{"compound": "CF2 on the fully Ge–Cl terminated Ge(111) surface", "system": "molecular adsorbate, areal density 0.80 nm⁻²", "method": "RPBE-D3//r²SCAN+rVV10", "remark": "not checked against measurements; at best metastable, as a reacted form is lower in r2SCAN+rVV10", "energy of adsorption, negative when adsorption is favorable [eV]": -0.09}
{"compound": "RuCp2/Ru(0001) adsorption system with no coadsorbates", "system": "molecular adsorbate, areal density 0.99 nm⁻²", "method": "RPA@PBEsol//r²SCAN+rVV10", "remark": "not checked against measurements; partly dissociated, with a bond stretched by over 18%", "energy of adsorption, negative when adsorption is favorable [eV]": -2.21}
{"compound": "layered hexagonal ZnS alloyed with Cd (4.17% of the cation sublattice), flat layers imposed", "system": "zero stress, one Zn46Cd2S48 special quasirandom structure (SQS)", "method": "DFT-PBEsol", "remark": "not checked against measurements", "ΔE relative to wurtzite [meV per formula unit]": 334.7}
{"compound": "OH-terminated amorphous SiO2 (4.1 OH nm⁻²)", "system": "band of the antisymmetric C-H stretch of CH2 bonded to two C (mixed with the antisymmetric C-H stretch of CH2 bonded to C and Si; one mode per cell) at the reacting site before the step O-H* + O-Si(nPr)Cl2* → (O)2Si(nPr)Cl* + HCl (earlier: Si(nPr)Cl3 binds at O-H and loses Cl as HCl), 1.5 nm² supercell", "method": "r²SCAN+rVV10", "remark": "such values missed their lab check in r2SCAN+rVV10; one small patch, and a learned potential made the glass", "harmonic frequency ω [cm⁻¹]": 3062, "anharmonic wavenumber estimated from a Morse potential [cm⁻¹]": 2932, "ν̃_harm with H replaced by ²H [cm⁻¹]": 2267}